{"formula": "interstitial H in amorphous In-Ga-Zn oxide (In:Ga:Zn = 2:2:1)", "case": "mean over 3 sites with 1 Ga + 1 Zn around the site, Fermi level at the conduction band minimum, against ½H2", "xc": "HSE", "remark": "a learned potential made the glass; not checked against measurements", "E_f (q = -1, hydride only at q = -1) [eV]": 1.37}
{"formula": "In-Ga-Zn oxide (amorphous, 3:2:1 metal atomic ratio)", "case": "O atom (bonded to 4 In; 3.25 Å from the defect) at an O vacancy holding one H (charge +1; as H on metal; the missing O was bonded to 2 In, 1 Ga and 1 Zn; nearest metals Ga at 1.9 Å, Zn at 2.5 Å, In at 2.7 Å, In at 3.1 Å and In at 3.6 Å)", "xc": "r²SCAN", "remark": "such values missed their lab check; a learned potential made the glass", "C_Q (e²qQ/h) of ¹⁷O [MHz]": 2.39, "electric field gradient asymmetry parameter": 0.72}
{"formula": "diamond cubic Si", "case": "P_i", "xc": "r2SCAN with HSE06 band edges", "remark": "a lower state may be missing", "most positive stable charge state [e]": 1, "lowest thermodynamically stable charge state [e]": -1}
{"formula": "*Ir(CH2CHCH2)(CO)3 + *O → *Ir(CH2CHCH2)(CO)2 + *CO2 on Ir(111)", "xc": "harmonic transition-state theory on RPBE//rev-vdW-DF2", "remark": "a lower path, on which other bonds change too, may exist; only an estimate, as no saddle converged; further bonds break past the saddle", "log10 k_b (s⁻¹ per site, unit coverages) at 300 °C": -5.9}
{"formula": "monoclinic InAl7N8", "sg": "Cm", "case": "W_In, an ordered alloy", "xc": "DD-RSH-CAM", "ZPL (h⁺ capture at q = +1) [eV]": 2.68, "relaxation energy E_rel (hole capture, initial charge +1) [eV]": 0.73, "mean phonon energy ħω for hole capture at q = +1 [meV]": 89, "Huang–Rhys factor (lower bound) for hole capture in the +1 charge state": 8.3, "classical nonradiative hole-trapping barrier (defect charge +1 before capture) [eV]": 1.31, "peak photon energy emitted if hole capture by the +1 charge state is radiative [eV]": 1.95}
{"formula": "Si2N2O", "sg": "Cmc21", "case": "C on N's site next to a vacancy of O, charge +1", "xc": "r²SCAN", "net atomic charge from Bader analysis for one N atom 3.5 Å from the center of the defect [e]": -2.31, "net atomic charge from Bader analysis for one Si atom 3.5 Å from the center of the defect [e]": 2.95, "net atomic charge from Bader analysis for one N atom 3.8 Å from the center of the defect [e]": -2.28, "net atomic charge from Bader analysis for one O atom 3.9 Å from the center of the defect [e]": -1.64, "net atomic charge from Bader analysis for one O atom 4.0 Å from the center of the defect [e]": -1.64, "net atomic charge from Bader analysis for one N atom 4.0 Å from the center of the defect [e]": -2.29}
{"formula": "4H-SiC(0001) slab with every top-layer silicon atom terminated by one OH group", "case": "reaction O-H* + Hf(NMe2)4 → O-Hf(NMe2)3* + HNMe2 (with further changes of bonds; Hf(NMe2)4 = tetrakis(dimethylamido)hafnium), 0.98 nm² cell", "xc": "optB88-vdW//r2SCAN+rVV10", "remark": "not checked against measurements; includes a surface proton's move; on the hexagonally stacked one of this polytype's two terraces", "net reaction energy with reactants and products at infinite separation and the surface annealed [eV]": -3.11}
{"formula": "antiparallel bilayer of MoSe2 in AbA BaB stacking", "case": "sites lettered from the bottom, anions in capitals", "xc": "rev-vdW-DF2 in Quantum ESPRESSO on VASP's geometries", "remark": "not checked against measurements", "potential step ΔV (upper minus lower vacuum) [mV]": 0.0}
{"formula": "GeSi3", "sg": "P-4m2", "case": "Ni on Si's site, an ordered alloy, on the 1c site with 4 Si neighbours at a mean 2.36 Å, with the pure elements as reservoirs", "xc": "r2SCAN with HSE06 band edges", "remark": "not checked against measurements", "formation energy for E_F in the middle of the band gap [eV]": 1.68, "stable charge state q at midgap E_F [e]": 0.00}
{"formula": "gas-phase reaction e + NbOF3 → NbOF2 + F⁺ + 2e", "xc": "B2GP-PLYP-D3(BJ)//ωB97X-D3(BJ)", "remark": "not checked against measurements", "reaction threshold energy from thermochemistry at 0 K [eV]": 23.59}
{"formula": "Si2H6 adsorbed on Rh(111) precovered with 6.0 Cl per nm²", "case": "1.01 nm² cell", "xc": "optB88-vdW//rev-vdW-DF2", "remark": "the same calculation in rev-vdW-DF2 missed its lab check on clean surfaces; it may split as it lands", "surface binding energy of the adsorbate, E_b (negative if bound) [eV]": -0.44}
{"formula": "the gas-phase dissociation Mo(EtCp)(NO) → Mo(EtCp) + NO", "xc": "B2GP-PLYP-D3(BJ)//ωB97X-D3(BJ)", "remark": "not checked against measurements; a ground state's spin is unsure; spin-contaminated", "BDE(0 K) [eV]": 3.38}